[rev-vdW-DF2] CH3CH2CH2CH/Pt(111): shortest adsorbate-to-substrate C–Pt bond distance = 2.06 Å, longest carbon-carbon bond length in the adsorbate = 1.54 Å